Task: estimate the SevenNet-l3i5 (machine-learned potential) result for a neutral Ti-on-Mo antisite (Ti$_\text{Mo}$) (next to 2 Co, 10 Mo and 2 Ti) in TiMo$_6$Co (space group C2/m, monoclinic) (24-atom cell, from the pure elements).
Answer: E$_{form}$ -0.76 eV

Q: What does rev-vdW-DF2 give for a neutral Hg vacancy (V$_\text{Hg}$) (site 3 of 3) in ordered Cd$_{0.4}$Hg$_{0.6}$S$_{0.6}$Se$_{0.4}$ (space group Imm2, orthorhombic) (30-atom cell, from the pure elements) (remark: doubtful: it includes the strain energy of another functional's geometry)?
A: The E$_{form}$ is 2.09 eV.